Crystal; Space group; System; Method; Remark; Result
solid Ca(C9H10BN6)2 (C9H10BN6 has SMILES c1cnn([BH-](n2cccn2)n2cccn2)c1); -; molecular crystal, sp. gr. P21/c, Z(primitive) = 4, assumed isotypic with the Sr analogue; r2SCAN+rVV10//rev-vdW-DF2; the same calculation in rev-vdW-DF2 missed its lab check on differences between like compounds; ΔH_subl at T = 298 K 162.0 kJ mol⁻¹
α-aluminum oxide; #167; Zn_Al–Si_Al pair, charge -1, spin 1/2, about C1 symmetry, nucleus: O with 1 Si at 1.74 Å and 3 Al at 1.89 to 2.08 Å, 1.74 Å from the atom with the most spin; r2SCAN on HSE06 geometries; "this charge is never the stable one; in a test radical the isotropic part was over 25% off the all-electron value"; "isotropic part of the ¹⁷O hyperfine tensor -106 MHz; anisotropic part b of the ¹⁷O hyperfine interaction (A∥ = a_iso + 2b) -7.67 MHz"
hydroxylated monoclinic HfO2(-111) surface (2.3 terminal OH/nm², 2.3 bridging OH/nm²); -; "N atom (in C7H12NOZr; bonded to 2 C and Zr, and to Hf of the surface) of the adsorbed product of the step O-Zr(C5H5)(NMe2)2* + H2O → O-Zr(C5H5)(NMe2)(OH)* + HNMe2 (earlier: ZrCp(NMe2)3 binds at O-H and loses NMe2 as HNMe2), θ = 0.76 nm⁻²"; r2SCAN ΔSCF on r2SCAN+rVV10 geometries; "its lab check passed, but had no case like this; the product may have lower forms"; binding energy Eb of the nitrogen 1s level with respect to the vacuum level of the surface without adsorbates (calibrated to one measured line) 403.08 eV
amorphous InGaZnO4 generated with a cooling rate of 270 K/ps; -; "hydroxyl's O at interstitial H (charge -1; with two electrons trapped on metals)"; LAK ΔSCF on r2SCAN geometries; "a learned potential made the glass; some sites may ionize in a larger cell; some sites aren't minima in HSE06; most sites include a lasting rearrangement of the glass; most sites are probably less stable than at charge +1"; 1σ spread of the O 1s core-level binding-energy shift over 34 sites 0.53 eV
antipolar Pbca ZrO2 (100) slab in vacuum (6 cation layers); -; (a, b, c) = (10.1, 5.3, 5.1) Å for indexing, 2:1 F-for-O exchange on both faces, 2 O replaced per face per 27 Å² cell; LDA on r2SCAN+rVV10 geometries; "not checked against measurements; the bare film is only metastable"; surface reaction energy for HF on the bare film, per O swapped for 2 F with H2O eliminated (negative if downhill) -2.525 eV
fluorinated (-111) facet of m-HfO2 carrying 18.3 F per square nanometre; -; "top Hf atom (originally bonded to 6 F; already out on the surface, 6.3 Å from its lattice site) carrying 2 tfac (the surface has 2 F fewer; tfac = trifluoroacetylacetonate), rebuilt surface, 1.31 nm² simulation cell"; r2SCAN+rVV10; "crowded by its periodic images; the surface has many rebuilt forms, and lower ones may exist; the surface is metastable, as it has a lower form"; "Bader charge on Hf 2.84 e; total ligand charge from Bader analysis -1.18 e; Δz of the Hf atom (positive outward) -0.07 angstrom; minimum bond length of the Hf atom to the surface 2.09 angstrom; number of bonds still linking the Hf atom to the surface 3"
aqueous SiH2(GeH3)-GeH3 + OH⁻ reaction (Si–Ge cleavage, SiGe cluster model); -; 1 extra explicit H2O, 1 M etchant, associative mechanism; ωB97M-V/SMD//B3LYP-D4; "this method missed its lab check; with so few waters the separated reactants lie too high, so the etchant seems too reactive"; electronic energy change from the isolated reactants to the product complex -107.3 kJ mol⁻¹
aqueous cleavage of the Si-H bond of Si-H on the dimer of a nine-atom cage cut from Si(100) and capped with H (a cluster model of silicon) by acid hydrolysis with H3O⁺; -; 3 additional explicit water molecules, 1 M etchant, direct pathway without adduct formation; B3LYP-D4/C-PCM; "this method missed its lab check; probably too high, as the hydronium must stay beside the bond"; ΔG at 25 °C from the lower to the upper of the two points defining the ωB97M-V barrier 184.7 kJ mol⁻¹
Si0.75Ge0.25(001)/SiO2 interface with Si0.75Ge0.25 pseudomorphically strained to Si; -; Si dangling bond (backed by two Si and one Ge, a centre of the Pb family) with added H near the interface, d_int = 0.9 Å (in Si0.75Ge0.25, from interface #1); HISS; "one site in one model; shallow levels aren't counted; a lower structure may be missing"; charge state stable throughout the band gap of Si0.75Ge0.25 0.00 e
a-Ga2O3; -; "Ga atom (bonded to 5 O; 2.48 Å from the defect) at interstitial H (charge -1; as a hydroxyl; nearest metals Ga at 2.5 Å, Ga at 2.6 Å, Ga at 2.9 Å, Ga at 3.2 Å and Ga at 3.2 Å)"; DFT (r2SCAN); "not checked against measurements; a learned potential made the glass; it may ionize in a larger cell; metals trap two of the electrons; without the cell's charged background, about 0.2 eV higher per unit of positive charge; with the core hole its sign may differ"; "initial-state contribution to the Ga 1s binding energy shift from the average over Ga atoms in the defect-free film -0.07 eV; initial-state Ga 1s core-level binding energy shift relative to the same atom in the defect-free structure -0.06 eV"
HI on Ru(0001) precovered with C6H10 (2,3-dimethylbutadiene) at 1.3 per nm²; -; 1.59 nm² cell, dmbd: 2,3-dimethylbutadiene; rev-vdW-DF2; -; "d_min(I–Ru), adsorbate I to surface Ru 2.72 angstrom; adsorbate I–H bond length 1.77 angstrom"
gallium nitride; -; v_Ga–Sn_Ga pair, charge 0, spin 1, about Cs symmetry, nucleus: Ga with 4 N at 1.92 to 1.95 Å, 1.93 Å from the atom with the most spin, mean of 2 alike; hybrid DFT (HSE06); the isotropic part lacks core polarization; "principal value of A(⁶⁹Ga) closest to zero -45.7 MHz; middle principal value of A(⁶⁹Ga) by magnitude -50.0 MHz; largest-magnitude principal value of the ⁶⁹Ga hyperfine tensor -51.5 MHz"
bare Si(100), with buckled dimers (p(2×2)); -; "reaction Si2Cl6 → SiCl3* + SiCl3* (dissociative adsorption; SiCl3 = trichlorosilyl), 1.18 nm² cell"; RPBE//r2SCAN+rVV10; not checked against measurements; "relative energy of the product (non-interacting reactants taken as zero) -1.29 eV; reaction energy referenced to the separated reactants, for the most favorable site found -1.39 eV"
α-In2Se3-type In2SSe2 QL, atomic order S-In-Se-In-Se (bottom first); -; polar form = fourfold metal below, reversed form = fourfold metal above, evaluated at the polar form's lattice; r2SCAN+rVV10; not checked against measurements; calculated Eg 1.43 eV
formation of gas-phase CdI2 from crystalline CdI2; -; layered P3m1 structure, 10 f.u. per primitive cell; r2SCAN-D4//rev-vdW-DF2; the same calculation in rev-vdW-DF2 missed its lab check on differences between like compounds; "sublimation energy at 0 K without ZPE 140.9 kJ mol⁻¹; estimated sublimation enthalpy ΔH_sub at 298 K (static ΔE_sub − 2RT) 136.0 kJ mol⁻¹; D4 London dispersion contribution to the sublimation energy (no vibrations) 32.9 kJ mol⁻¹"
amorphous Ga-Zn oxide (Ga:Zn = 1:2); -; "Zn atom (bonded to 4 O; 2.66 Å from the defect) at interstitial H (charge -1; as a hydroxyl; nearest metals Zn at 2.3 Å, Zn at 2.4 Å, Zn at 2.4 Å, Zn at 2.7 Å and Ga at 2.9 Å)"; LAK on r2SCAN geometries; "such values missed their lab check; a learned potential made the glass; it may ionize in a larger cell; metals trap two of the electrons, and in HSE06 such forms are almost never as stable as charge +1; includes a lasting rearrangement of the glass"; ⁶⁷Zn NQCC (C_Q) -7.0 MHz
polar orthorhombic (Pca21) HfO2 with Ba on 6.25% of the cation sites and W on 6.25% of the cation sites; -; stress-free, one quasi-random Hf28Ba2W2O64 cell; r2SCAN+rVV10; -; "average Z*_Born(Ba) 2.92 e; average Z*_Born(Hf) 5.25 e; average Z*_Born(W) 6.59 e; average Z*_Born(O) -2.59 e"
bare W(110) slab; -; C atom (bonded to H and 2 C, and to 3 W of the surface) of intact adsorbed ZrCp(NMe2)3, θ = 0.88 nm⁻²; r2SCAN ΔSCF on r2SCAN+rVV10 geometries; "not checked against measurements; partly dissociated, with a bond stretched by over 18%"; "core-level C 1s binding-energy shift (relative to C bonded to H, 2 C and Zr in gaseous ZrCp(NMe2)3, after adding the adsorbate-free surface's work function) -0.23 eV; initial-state part of the C 1s shift (relative to C bonded to H, 2 C and Zr in gaseous ZrCp(NMe2)3, after adding the adsorbate-free surface's work function) 2.44 eV; final-state (screening) part of the C 1s shift (relative to C bonded to H, 2 C and Zr in gaseous ZrCp(NMe2)3, after adding the adsorbate-free surface's work function) -2.67 eV"
AlN(10-10) slab with each top Al terminated by a single NH2 and each top N by a single H; -; "surface N atom (bonded to 2 H and Al, and to Zr of the adsorbate; 0.1 Å above the adsorbate-free surface's top heavy atom; one of 2 alike) beside intact adsorbed ZrCl4, θ = 1.08 nm⁻²"; r2SCAN ΔSCF on r2SCAN+rVV10 geometries; its lab check passed, but had no case like this; "binding energy Eb of the nitrogen 1s level with respect to the vacuum level of the surface without adsorbates (calibrated to one measured line) 402.62 eV; N 1s CLS relative to the substrate component 1.75 eV; N 1s XPS shift due to initial-state effects, measured from the substrate's own peak 0.87 eV; screening component of the substrate-referenced nitrogen 1s binding-energy shift 0.88 eV"
N2O(ads) → NO(ads) + N(ads) on Mo(110) at a CO precoverage of 10.7 nm⁻²; -; A = 1.12 nm²; harmonic transition-state theory on RPBE//rev-vdW-DF2; "an adsorbed state may be short-lived; the barrier may be too high, as the path starts above the reactants' lowest state; the reactant is unbound in this method, so this means little"; "log10 k_fwd (s⁻¹) at 200 °C 11.6; log10 k_fwd (s⁻¹) at 300 °C 12.0; log10 k_fwd (s⁻¹) at 400 °C 12.2"
amorphous WO3; -; reaction W-O + H2O → W-OH + H-O of one molecule with one W-O bond, at one 1.83 Å bond picked as typical, with the attacked W bonded to 6 O, and the leaving O to 2 W at an angle of 112° to the bond; r2SCAN+rVV10; "a learned potential made the glass; other bonds change too; its cells are open ones, with large voids"; ΔE_ZPE (free gas + empty glass → pre-reactive complex) 0.10 eV
La2Si2O7 (amorphous); -; one H2 molecule; rev-vdW-DF2 on r2SCAN+rVV10 geometries; "not checked against measurements; a learned potential made the glass"; incorporation energy at the lowest-energy site (relative to the isolated gas species, negative if bound, median of 5 supercells) -0.03 eV
Al7BN8; Cm; Fe on B's site, an ordered alloy; r2SCAN with HSE06 band edges; "a charge may not be stable; this method missed its lab check"; q_max (stable charge states) 2 e
α-AlF3(01-12), six-coordinated site; -; reaction Al(tfac)* + F* + Htfac(g) → Al(tfac)2* + HF(g) (tfac = trifluoroacetylacetonate) at a top Al atom (originally bonded to 6 F), cell area 1.92 nm²; rev-vdW-DF2//r2SCAN+rVV10; "not checked against measurements; a state may be metastable"; ΔE_rxn for the ligand-uptake step 0.28 eV